Simulation summary

Fe₃Ir₄ (space group No. 139) was studied in r²SCAN, where its stiffness coefficient c11 equals 449 GPa, its stiffness coefficient c12 equals 133 GPa, its stiffness coefficient c13 equals 213 GPa, its stiffness coefficient c33 equals 294 GPa, its stiffness coefficient c44 equals 149 GPa and its stiffness coefficient c66 equals 109 GPa.

Within r²SCAN, CsCl-type IrAl is found to have a stiffness coefficient c11 of 406 GPa, a stiffness coefficient c12 of 176 GPa and a stiffness coefficient c44 of 143 GPa.